DFT results

We ran ωB97X-D3(BJ) on gaseous C2H3Cl (name: chloroethylene) and found that its ZPVE is 1.174 eV, its harmonic frequency of the softest vibrational mode is 405 cm^-1 and its maximum harmonic vibrational wavenumber is 3275 cm^-1.
We ran ωB97X-D3(BJ) on gaseous SnEt3Cl (name: chlorotriethyltin) and found that its ZPVE is 5.381 eV.
We ran ωB97X-D3(BJ) on gaseous PbMe4⁻ (doublet, anion of: tetramethyllead) (remark: the ion is at best metastable) and found that its ZPVE is 3.725 eV.
When gaseous Zr(NH2)2(NMe2)⁺ (singlet, cation of: diamido(dimethylamido)zirconium) is calculated with ωB97X-D3(BJ), the ZPVE is 3.608 eV.